DFT results

β-Ga2O3 (C2/m), Hf on Ga's site next to a vacancy of Ga, on the Ga site with 4 O neighbours at a mean 1.84 Å and the Ga site with 4 O neighbours at a mean 1.84 Å, net spin 2 μB at charge +2 and 1 μB at charge +1 by hybrid DFT (HSE06) (remark: one charge is never the lowest (negative U); the pair isn't bound at some charges; one vibration describes it poorly; such values missed their lab check) => electron–phonon coupling strength (Huang–Rhys factor) in charge state +2, from the geometry of charge state +1 62, effective mode energy in charge state +2, one-dimensional +2/+1 configuration coordinate 20 meV, electron–phonon coupling strength (Huang–Rhys factor) in charge state +1, from the geometry of charge state +2 79, effective mode energy in charge state +1, one-dimensional +2/+1 configuration coordinate 30 meV
α-quartz SiO2 (P3221), C on O's site next to interstitial Li, net spin 1 μB at charge +2 and 2 μB at charge +1, in a metastable form at charge +2 by HISS (remark: one charge is never the lowest (negative U); it has rearranged away from the named sites; the pair isn't bound at some charges; one vibration describes it poorly; such values missed their lab check) => electron–phonon coupling strength (Huang–Rhys factor) in charge state +2, from the geometry of charge state +1 55, effective mode energy in charge state +2, one-dimensional +2/+1 configuration coordinate 27 meV, electron–phonon coupling strength (Huang–Rhys factor) in charge state +1, from the geometry of charge state +2 29, effective mode energy in charge state +1, one-dimensional +2/+1 configuration coordinate 31 meV, PL FWHM (0 K, electron capture, initial charge +2) 0.54 eV